Calculated properties

InGaPAs in No. 1, neutral As antisite on the In site (As(In)) (next to 3 As and 1 P), 24-atom host supercell, chemical potentials taken from the elemental phases
functional: DFT-PBEsol
remark: doubtful: it includes the strain energy of another functional's geometry
formation enthalpy: 1.52 eV